Calculations on Ge_2O≡Ge dangling bond near the Ge(001)/Al2O3 interface (0.9 Å into the Ge from interface 1, the upper (001) face of Ge against Al2O3, total charge 0, reaction: Ge• + HCl → Ge-Cl + H) with RPBE (remark: one path at one site in one model; the released atom ends up bonded, not free; not checked against measurements) yield an energy of the initial state relative to the neutral dangling bond alone and HCl in the gas of 1.27 eV and an energy of the transition state relative to the neutral dangling bond alone and HCl in the gas of 1.45 eV. Calculations on a dangling orbital on arsenic back-bonded to one In and two Ga atoms close to where Al2O3 meets the In0.5Ga0.5As(110) surface (1.0 Å into the In0.5Ga0.5As from interface 1, the upper (110) face of In0.5Ga0.5As against Al2O3, total charge 0, reaction: among the atoms of As• + HCl, a step that breaks As-Ga, Al-O, Al-O, Al-O, Al-Cl and O-H and forms As-Cl, Ga-O, Al-O, Al-H, O-Al, Al-O and Al-H) with HISS (remark: one path at one site in one model; may include a change elsewhere in the stack; the reactants have a lower arrangement; not checked against measurements) yield an energy of the initial state relative to the neutral dangling bond alone and HCl in the gas of -0.78 eV.